{"compound": "surface reaction SiO(ads) → O(ads) + Si(ads) on Mo(321)", "method": "r2SCAN+rVV10//rev-vdW-DF2", "remark": "the same calculation in rev-vdW-DF2 missed its lab check; the barrier may be too low, as DFT didn't follow the whole path", "activation energy (Ea) relative to the adsorbed reactant state [eV]": 0.51, "apparent activation barrier, referenced to the gas-phase reactant [eV]": -4.58}
{"compound": "RuO(acac)* → Ru(acac)* + O* on the Ru(10-11) surface", "system": "acac: acetylacetonate", "method": "r2SCAN+rVV10//rev-vdW-DF2", "remark": "the same calculation in rev-vdW-DF2 missed its lab check", "activation energy (Ea) relative to the adsorbed reactant state [eV]": 0.42}
{"compound": "HCOOH* → HCOO* + H* on Rh(111) already carrying 6.0 × 10¹⁴ CO/cm²", "system": "1.01 nm² cell", "method": "optB88-vdW//rev-vdW-DF2", "remark": "the same calculation in rev-vdW-DF2 missed its lab check on clean surfaces' barriers", "activation energy (Ea) relative to the adsorbed reactant state [eV]": 0.61, "Ea of the reverse step, with the products adsorbed apart as the reference [eV]": 0.98}